First-principles data

HSEsol gives Zn16Si16Sb31P (space group C2, No. 5) a volumetric mass density of 5.19 g/cm³ and a decomposition energy (negative if stable) of 44 meV atom⁻¹.

HSE06 gives rhombohedral lanthanum oxyfluoride a magnetic moment per atom of 0.00 μB per atom.

r²SCAN+rVV10 predicts that Ga3InTe4 (space group P6_3mc, No. 186) has a shear modulus of 16 GPa and a Young's modulus of 40 GPa.

r2SCAN gives Nb2Zr2C3 (space group C2/m, No. 12) a shear modulus of 140 GPa and a Young's modulus of 343 GPa.

PBEsol gives the (001) face of Ir2Si (space group Pnma, No. 62) an electron work function of 5.10 eV.

r²SCAN+rVV10 predicts that AlZn2AgTe4 (space group I-42m, No. 121) has a volumetric mass density of 5.51 g/cm³, a decomposition energy (negative if stable) of 5 meV atom⁻¹ and an atomization energy per atom of 2.98 eV atom⁻¹.

r2SCAN predicts that La3Pd4Zn4 (space group Immm) has a calculated band-gap energy of 0.00 eV.

r2SCAN gives the (101) face of CrVC (space group P2_12_12, No. 18) an electron work function of 3.54 eV.

HSE06 gives holmium pyrogermanate (space group Fd-3m, No. 227) (remark: 4f levels left out) a calculated band-gap energy of 5.26 eV.

r²SCAN, against HSE06's band edges predicts that Be_i in pyrochlore calcium pyrotantalate has a deepest defect level measured from the nearest band edge of 0.46 eV.

r²SCAN+rVV10 predicts that LiSbS2 (space group R-3, No. 148) has a ΔH_f of -0.78 eV atom⁻¹.

r2SCAN predicts that Ga3CoMg2 (space group Cmcm, No. 63) (remark: the magnetic order is undecided) has a largest site-resolved magnetic moment of 0.63 μB, a magnetization of 0.06 T, a Fermi-level spin polarization magnitude of 15 % and an energy of the lowest non-ferromagnetic order relative to the ferromagnetic state of -2 meV per magnetic atom.